hexagonal La2O3 (space group P-3m1), S migration by the vacancy mechanism, path: the lowest for long-range travel within one plane, on O's site, paired with a vacancy of O, charge +2 by HSE (remark: not checked against measurements) → migration barrier 1.62 eV, migration volume (positive if pressure raises the barrier) 7.9 Å^3, slope of migration energy vs. tensile biaxial strain in the (001) plane -9 meV/%, lower limit over orientations of the slope of hopping barrier versus tensile strain, uniaxial loading along [100] -61 meV/%, maximum strain derivative of the migration barrier over orientations, uniaxial stress along [100] (tensile strain positive) 40 meV/%
ZB GaAs, migration of the Zn interstitial, path: the lowest for long-range travel, charge 0 by GGA-PBEsol → migration barrier 1.13 eV
TaN (tantalum nitride) (space group No. 189), migration of the Cd interstitial by RPBE on r2SCAN geometries (remark: not checked against measurements) → Em along [001] 2.54 eV, activation energy for migration in three dimensions 2.66 eV, ΔE (true interstitial − most stable form, on a host atom's site) 0.09 eV, migration barrier for purely interstitial diffusion, without occupying a host lattice site 2.46 eV
ZrSiO₄ (space group No. 141), migration of the Ta interstitial, path: the lowest for long-range travel along one line, charge +2 by r²SCAN (remark: not checked against measurements) → migration barrier 0.28 eV, migration volume (positive if pressure raises the barrier) 0.7 Å^3
diffusion of the Si self-interstitial along the coincidence interface of B20 CoSi(001) with Ti(0001), matched at 6:15 surface cells, rotated by 0°, Ti strained by 3.4% and -0.5% by GGA-PBEsol (remark: the same calculation in r2SCAN missed its lab check; an idealized interface; metastable, as the host can rebuild around the defect; not relaxed in its magnetic state; may depend on the cell's width; the interface was relaxed in a higher electronic state) → Em along [100] 2.27 eV
NbC (niobium carbide) (space group No. 225), migration of the Re interstitial by PBEsol on r2SCAN geometries (remark: not checked against measurements; the ideal crystal is unstable in this method) → activation energy for migration in three dimensions 0.70 eV, dissolution energy of Re at the rate-limiting saddle point (reference: bulk rhenium) 10.18 eV
diffusion of the pair of substitutional Ti and a vacancy on Si sites along the (211) twin boundary in C11b MoSi2 by GGA-PBEsol (remark: not checked against measurements) → Em along [12̄0] 2.98 eV, Em along [215̄] 3.18 eV, migration barrier along the easiest direction, referenced to bulk 1.86 eV
diffusion of the pair of substitutional Cl and a vacancy on Al sites along the coincidence interface of Al3Sc(111) with Ru(0001), 3:13 lattice match, 16.1° rotation, strains of 2.7% and 2.7% in Ru by GGA-PBEsol (remark: the same calculation in r2SCAN missed its lab check; an idealized interface) → Em along [101̄] 1.88 eV, Em along [1̄21̄] 1.88 eV, migration barrier along the easiest direction, referenced to bulk 0.37 eV, migration barrier in the easiest direction minus the bulk's, plus the segregation energy -0.58 eV
rhombohedral perovskite LaAlO₃, diffusion of the S(O)-v(O) complex, path: the lowest for long-range travel, charge +2 by HSE (remark: an unconfirmed saddle; not checked against measurements) → migration barrier 1.25 eV
Au (space group No. 225), vacancy-mediated Au self-diffusion, native-atom diffusion, not impurity diffusion by RPBE on r2SCAN geometries (remark: not checked against measurements) → activation energy for migration in three dimensions 0.48 eV
diffusion of interstitial Ru along the Σ3(112)[11̄0] symmetric tilt grain boundary of RuAl with the CsCl structure by r²SCAN (remark: not checked against measurements; the defect's lowest form includes an antisite, and might come apart) → Em along [11̄0] 0.51 eV, Em along [111̄] 1.14 eV, migration barrier along the easiest direction, referenced to bulk 0.43 eV, migration barrier in the easiest direction minus the bulk's, plus the segregation energy -0.46 eV
CuAl₂ intermetallic (space group No. 140), vacancy-mediated migration of Sb, occupying the Al lattice site, associated with a missing Al atom by r²SCAN (remark: not checked against measurements; an upper bound; activation energies built on it missed their lab check) → Em along [001] 0.77 eV, in-plane (110) migration barrier, upper bound 0.86 eV, upper-bound activation energy for migration in three dimensions 1.09 eV, E_saddle,max (solute hops) − E_min (solute–vacancy pair) 0.67 eV
RhAl (space group Pm-3m), Mo migration by the vacancy mechanism, on Rh's site, paired with a vacancy of Rh by PBEsol on r2SCAN geometries (remark: not checked against measurements; activation energies built on it missed their lab check) → activation energy for migration in three dimensions 3.46 eV, E_saddle,max (solute hops) − E_min (solute–vacancy pair) 3.44 eV
Ni₂Si (nickel silicide) (space group No. 62), migration of the vanadium interstitial, b is the shortest and c the longest lattice vector by optB86b-vdW on r2SCAN geometries (remark: not checked against measurements) → Em along [010] 1.08 eV, activation energy for migration in three dimensions 1.40 eV, dissolution energy of V at the rate-limiting saddle point (reference: bulk vanadium) 4.38 eV
Re (space group No. 194), vacancy-mediated migration of Pd, occupying the Re lattice site, associated with a missing Re atom by optB86b-vdW on r2SCAN geometries (remark: not checked against measurements) → activation energy for migration within the (001) plane 1.83 eV, upper-bound activation energy for migration in three dimensions 1.95 eV, E_saddle,max (solute hops) − E_min (solute–vacancy pair) 1.83 eV, Eb(solute–vacancy), with Eb > 0 for attraction 0.10 eV
NbN (niobium nitride) (space group No. 187), migration of the Li interstitial by optB86b-vdW on r2SCAN geometries (remark: not checked against measurements) → activation energy for migration in three dimensions 4.89 eV, dissolution energy of Li at the rate-limiting saddle point (reference: bulk lithium) 7.51 eV